DFT results

gaseous Al(OMe)3, name: trimethoxoaluminium / CCSD(T)//ωB97X-D3(BJ) (remark: not checked against measurements; the ion is at best metastable) / adiabatic electron affinity: 0.10 eV / anion vertical detachment energy: 1.19 eV